Computed values

formula & system & theory & remark & initial-state chemical shift of the Ga 1s binding energy from its mean in the defect-free film [eV] & change in the atom's initial-state Ga 1s binding energy on introducing the defect [eV] \\
\hline
a-InGaZnO (In:Ga:Zn = 2:1:2) & Ga atom (bonded to 4 O; 3.87 Å from the defect) at an O vacancy (charge 0; the missing O was bonded to 1 In, 1 Ga and 1 Zn; nearest metals Ga at 1.5 Å, Zn at 1.6 Å, In at 2.2 Å, Zn at 3.3 Å and Zn at 3.4 Å) & DFT (r2SCAN) & not checked against measurements; a learned potential made the glass; with the core hole its sign may differ & 0.18 & 0.02 \\
amorphous In-Ga-O with In:Ga = 1:2 & Ga atom (bonded to 5 O; to 6 O without the defect; 3.74 Å from the defect) at an O vacancy (charge 0; the missing O was bonded to 1 In and 2 Ga; nearest metals Ga at 1.6 Å, Ga at 1.8 Å, In at 2.2 Å, Ga at 3.2 Å and Ga at 3.5 Å) & DFT (r2SCAN) & not checked against measurements; a learned potential made the glass; with the core hole its sign may differ & 0.43 & 0.32 \\
a-InGaZnO$_{4}$ obtained at a quenching rate of 3 K ps⁻¹ & Ga atom (bonded to 4 O; to 5 O without the defect; 2.33 Å from the defect) at an O vacancy (charge +2; the missing O was bonded to 2 Ga and 2 Zn; nearest metals Ga at 2.1 Å, Zn at 2.2 Å, Zn at 2.3 Å, Ga at 2.3 Å and In at 3.4 Å) & DFT (r2SCAN) & not checked against measurements; a learned potential made the glass; without the cell's charged background, about 0.2 eV higher per unit of positive charge; with the core hole its sign may differ & 0.09 & 0.42 \\
amorphous Ga-Zn-O with Ga:Zn = 1:2 & Ga atom (neighbours O at 1.80, 1.82 and 1.87 Å; H at 1.69 Å; nearest metal Zn at 3.08 Å; 1.69 Å from the defect) at an O vacancy holding two H (charge +2; as one H on metal and a hydroxyl; the missing O was bonded to 2 Ga and 1 Zn; nearest metals Ga at 1.8 Å, Ga at 1.9 Å, Zn at 2.3 Å, Zn at 2.7 Å and Zn at 3.6 Å) & DFT (r2SCAN) & not checked against measurements; a learned potential made the glass; without the cell's charged background, about 0.2 eV higher per unit of positive charge; with the core hole its sign may differ & 1.15 & 1.39 \\